crystal, symmetry, case, method, remark, result
tetragonal NaBaAgSnSe4, "I-4, #82", "Pb_Na defect, substituted fraction x = 1/4", DFT (PBEsol), -, substitution energy E_sub 2.02 eV
HfZr3N2, P-3m1, "neutral Zr-on-Hf antisite, 36-atom cell", DFT (PBEsol), -, D(E) averaged from about 0.4 eV below to about 0.4 eV above EF 0.757 states/eV per atom
trigonal Zr8Ga4CN3, "P-3m1, #164", "neutral Ga_Zr defect (site 3 of 4), 48-atom host supercell", HSE06 hybrid DFT, -, D(E) averaged from about 0.4 eV below to about 0.4 eV above EF 0.285 states/eV per atom
monoclinic RuPtO4, "P21/c, #14", "neutral B_i defect, 24-atom host supercell", r2SCAN meta-GGA, -, D(E) averaged from about 0.4 eV below to about 0.4 eV above EF 0.354 states/eV per atom
tetragonal FePdP, "P4/nmm, #129", -, DFT (PBEsol), -, elastic tensor component C33 365.4 GPa; elastic tensor component C44 37.52 GPa; polycrystalline Poisson's ratio ν (Hill average) 0.366; longitudinal acoustic velocity (polycrystalline average) 5.781 km s⁻¹; S-wave velocity of the polycrystalline material 2.659 km s⁻¹; Debye temperature derived from elastic moduli 386.1 K
tetragonal YPd2Zn4, "P42/mnm, #136", -, SOGGA, -, D(E) averaged from about 0.4 eV below to about 0.4 eV above EF 0.374 states/eV per atom
β-TeO3, -, "Mn_Te defect, dopant: Mn, 25%", PBEsol+DMFT, -, maximum dynamically screened moment of a d shell in the paramagnetic state 1.091 Bohr magnetons; largest instantaneous d-shell magnetic moment 2.157 Bohr magnetons
orthorhombic Ir2Si(001) surface, "Pnma, #62", 3.8 Å thin film, DFT-LDA, -, calculated VBM–CBM gap 0.00 eV
trigonal ZrNb2MoN4, "P3m1, #156", "neutral V_Zr defect, 32-atom supercell, elemental reference states", AM05, doubtful: it includes the strain energy of another functional's geometry, formation energy 1.48 eV
monoclinic Cd4Hg6Se4TeS5, "Pm, #6", -, Stillinger-Weber (force field), -, atomic volume 27.0 Å³ per atom
MgCuSb, Cmc21, "neutral Mg-on-Sb antisite, 24-atom cell", HSE06 hybrid DFT, -, D(E) averaged from about 0.4 eV below to about 0.4 eV above EF 0.148 states/eV per atom
monoclinic Cd5S3Se2, "C2, #5", "Cu_Cd defect (site 1 of 3), substituted fraction x = 1/15", MS1, -, total magnetization of the cell 1 Bohr magnetons; maximum atom-resolved spin moment 0.426 Bohr magnetons
Sc5Ru4Ga, P4/mmm, "(101) surface, 9.4 Å film", DFT (PBEsol), -, surface energy 2.25 J m⁻²
alpha-SrSiO3, -, "K_Sr defect (site 2 of 2), substituted fraction x = 1/6", GAM, doubtful: it includes the strain energy of another functional's geometry, substitution energy E_sub 4.65 eV
tetragonal FrNaH2, "P4/nmm, #129", "neutral H_i defect, 32-atom host supercell", DD-RSH-CAM, doubtful: the cell's symmetry or starting geometry may have kept it from a lower structure, calculated widest band gap in the vicinity of the Fermi level 2.826 eV; calculated energy gap between occupied and unoccupied states 2.826 eV; total magnetization of the cell 1 Bohr magnetons; maximum atom-resolved spin moment 0.776 Bohr magnetons
cubic MnCo3Se4, "P-43m, #215", -, r2SCAN meta-GGA, -, D(E) averaged from about 0.4 eV below to about 0.4 eV above EF 0.641 states/eV per atom; spin polarisation in the vicinity of the Fermi level -5.98 %; maximum atom-resolved spin moment 4.206 Bohr magnetons
1T-ZrS2, -, -, r²SCAN+rVV10, -, atomic volume 22.8 Å³ per atom
tetragonal Ba4SrAu5, "P4/mmm, #123", -, r2SCAN meta-GGA, -, lattice parameter a 3.962 angstrom; c-axis lattice parameter 19.68 angstrom
monoclinic Zn3CdSSe2Te, "Pm, #6", -, Stillinger-Weber (force field), -, Hill shear modulus 33.41 GPa; E_Hill 86.81 GPa; highest zone-center phonon frequency of the computed cell 408.1 cm-1; formation energy referenced to the Amm2 phases of Cd4SSe2Te and Zn4SSe2Te 14.79 meV per atom; polycrystalline Poisson's ratio ν (Hill average) 0.299; longitudinal acoustic velocity (polycrystalline average) 4.704 km s⁻¹
cubic LiScPdGe(110) surface, "F-43m, #216", 6.6 Å thin film, r2SCAN meta-GGA, -, average nearest-neighbor distance 2.590 angstrom; film thickness measured between the outermost atomic centers 7.135 angstrom; shortest interatomic contact 2.514 angstrom
Cd3Hg3S4Te2, P3m1, "As substituting for Te (site 1 of 2), 1 in 6", PET-OMat-S+D3(BJ) (machine-learned potential), -, substitution energy E_sub 0.71 eV
monoclinic Mn2Fe3Ni2, "C2/m, #12", -, PET-OMat-S (machine-learned potential), not the ground state, enthalpy of formation 0.04 eV/atom
cubic Mn2FeSn(110) surface, "F-43m, #216", 8.4 Å thin film, PBEsol+DMFT, -, calculated VBM–CBM gap 0.00 eV
rhombohedral Ge4TeSe3, "R-3m, #166", -, rVV10, -, theoretical density 5.108 g/cm³; average nearest-neighbor distance 2.636 angstrom; lattice parameter a 7.845 angstrom; c-axis lattice parameter 23.97 angstrom; average distance between Te and its 3 nearest neighbours 2.785 angstrom; average distance between Se and its 3 nearest neighbours 2.619 angstrom